{"compound": "Nb2ZrMgO8", "space_group": "P2", "system": "(101) slab", "method": "r2SCAN meta-GGA", "surface energy σ [J m⁻²]": 1.70}
{"compound": "Fe4GdB", "space_group": "P6/mmm", "system": "(10-11) slab", "method": "r2SCAN meta-GGA", "surface energy σ [J m⁻²]": 2.17}
{"compound": "ZrTiW4", "space_group": "F-43m", "system": "(110) surface", "method": "r2SCAN meta-GGA", "surface energy σ [J m⁻²]": 3.17}
{"compound": "Zn3Ag2Ba", "space_group": "Cmcm", "system": "(111) slab", "method": "r2SCAN meta-GGA", "surface energy σ [J m⁻²]": 0.83}